WC predicts that a sheet of V2F3Br3 has a net magnetization of 0.50 Bohr magnetons per atom. HSE06 hybrid DFT predicts that NiNbO$_{4}$(0 0 1) (P2/c) (d$_{slab}$ = 5.0 Å) has a net magnetization of 0.17 Bohr magnetons per atom.